Simulation summary

cleavage of the GaO–F bond in gas-phase GaOF
functional: CCSD(T)//ωB97X-D3(BJ)
remark: not checked against measurements
ΔE_diss(0 K): 4.75 eV

GaAs (F-43m), ordered alloy with Sb substituting for 1 of 8 As atoms, F-43m Ga8As7Sb cell, zero net charge, (111)[11-2] shear deformation with all other strains free to relax
functional: DFT (r2SCAN)
change in volume when sheared to 42% strain: -4.8 %
change in volume when sheared to 45.5% strain: -5.9 %

gas-phase dissociative ionization e⁻ + ZnCl2(NMe3) → ZnCl(NMe3)⁺ + Cl + 2 e⁻
functional: r²SCAN-D4//ωB97X-D3(BJ)
remark: not checked against measurements
thermochemical threshold at 0 K: 10.47 eV

adlayer of ScCp on Sc/Si-terminated ScSi(010) (axes c < a < b), slab cell with a surface area of 1.6 nm²
functional: optB88-vdW//rev-vdW-DF2
remark: not checked against measurements; lies above a mixture of thinner and denser layers in rev-vdW-DF2
adsorbate formation energy averaged over the layer, 1.3 nm⁻², with chemical potentials set by Sc(s), CH4(g) and H2(g): 3.97 eV
adsorbate formation energy averaged over the layer, 1.9 nm⁻², with chemical potentials set by Sc(s), CH4(g) and H2(g): 3.85 eV

gas-phase dissociative ionization e⁻ + HfEtCl → HfEt⁺ (rearranged) + Cl + 2 e⁻
functional: ωB97M-V//ωB97X-D3(BJ)
remark: not checked against measurements; the spin-orbit correction may lower a closed shell slightly too much; spin-contaminated
thermochemical threshold at 0 K: 11.53 eV

amorphous In-Ga-Zn oxide (In:Ga:Zn = 3:1:1), Zn atom (bonded to 4 O at 1.99 to 2.08 Å), defect-free, quenched sample 4
functional: r²SCAN with semicore states
remark: such values missed their lab check; a learned potential made the glass
C_Q(⁶⁷Zn): 11.5 MHz

amorphous Si3N4 with surface concentrations [F] = 4.3 nm⁻² and [NH] = 4.3 nm⁻², etch step (*N)3SiF + COF2(g) → (*N)2SiF2 + *N(COF) (COF2 breaking the Si-N back bond), at the Si atom initially bonded to one F (1.58 Å) and three N (1.73, 1.77, 1.80 Å), 1.77 Å bond cleaved, 1.16 nm² surface cell
functional: rev-vdW-DF2//r²SCAN+rVV10
remark: r2SCAN+rVV10 missed its lab check on barriers; its edge-sharing tetrahedra may be unusually reactive; one patch of a glass that a learned potential made; one site of one small amorphous model; the surface is metastable, as it has a lower form
energy barrier from the adsorbed reactants to the transition state: 1.03 eV
ΔE‡ measured from the separated reactants: 0.55 eV
E_a,rev: 1.68 eV
overall reaction barrier, taken as the greatest climb from any state to one after it: 1.03 eV

the reaction Al(N(CH3)2)2F* → Al(N(CH3)2)F* + N(CH3)2* on Al/Rh-terminated RhAl(110)
functional: harmonic transition-state theory on r²SCAN+rVV10//rev-vdW-DF2
remark: the same calculation in rev-vdW-DF2 missed its lab check on barriers
log10 of the forward rate constant in s⁻¹ at 200 °C: 6.4
log10 of the forward rate constant in s⁻¹ at 300 °C: 7.6
log10 of the forward rate constant in s⁻¹ at 400 °C: 8.5
base-10 logarithm of the per-site reverse rate constant in s⁻¹ at 300 °C and unit coverages: 8.0
log10 of the reactive sticking coefficient at 300 °C: 0.0

amorphous InGaZnO4 (cooled at 270 K/ps), Ga atom (bonded to 5 O; 3.54 Å from the defect) at interstitial H (charge -1; as H on metal; nearest metals Zn at 1.6 Å, In at 1.8 Å, Ga at 2.5 Å, Zn at 3.0 Å and In at 3.2 Å)
functional: LAK on r²SCAN geometries
remark: such values missed their lab check; a learned potential made the glass; usually not the lowest form at this charge
⁷¹Ga C_Q: -19.9 MHz

Si(100) 2×1 with both atoms of every dimer bearing one H, etch step (*Si)2(*SiH)SiF + HF(g) → (*Si)2SiF2 + *SiH2 (HF breaking the Si-Si dimer bond), 1.18 nm² slab cell
functional: r²SCAN+rVV10
ZPE correction to E_a (from the adsorbed state): -0.10 eV
zero-point contribution to the energy of the transition state above the separated reactants: -0.03 eV
zero-point energy contribution to the adsorption energy prior to reaction: 0.07 eV
ZPE correction to the reaction energy (separated reactants → product): 0.03 eV

isolated Au adatom at the A-type step (square microfacet) of Al(111)
functional: transition-state theory on PBEsol with r²SCAN+rVV10's prefactor
remark: the same calculation in r2SCAN+rVV10 missed its lab check on barriers; only a scale, as the barrier is under 3 kT
k_terrace per path for hopping (T = 250 °C): 1.4e+11 s⁻¹
k_terrace per path for hopping (T = 400 °C): 2.4e+11 s⁻¹

second intermediate in the aqueous cleavage of the Si-O bond of Si(OH)F2-OSiH3 (a cluster model of SiO2) by H3PO4 with H3O⁺, 3 further explicit waters, etchant at 1 mol/L, its parts already together, associative path; at this point: adduct
functional: ωB97M-V/SMD//B3LYP-D4
Wiberg bond order between the central Si and the leaving O: 0.40
IAO charge on the central Si atom: 2.00 e
IAO atomic charge on the departing O atom: -0.84 e